Calculated properties

| compound | symmetry | system | functional | remark | result |
|---|---|---|---|---|---|
| 4H-SiC | P63mc | Ga on Si's site next to vanadium (V, which isn't a vacancy) on Si's site, 4H polytype, charge -1, spin 1/2, on the hexagonal site of Si and the quasi-cubic site of Si, about Cs symmetry, nucleus: V with 4 C at 1.92 to 1.98 Å, part of the defect and with the most spin | r2SCAN on HSE06 geometries | - | spin density integrated over the atom's Voronoi cell 0.981 electrons |
| wurtzite GaN | - | interstitial H next to Ga-site Si (H_{i}–Si_{Ga}), net spin 1 μB at charge +1 and 0 μB at charge 0 | DD-r2SCAN + one-dimensional multiphonon theory with HSE06 coupling | one charge is never the lowest (negative U); the pair isn't bound at some charges; such values missed their lab check badly, and real capture can be far faster | direct multiphonon electron capture cross-section at room temperature, charge state +1 1.6e-14 cm² |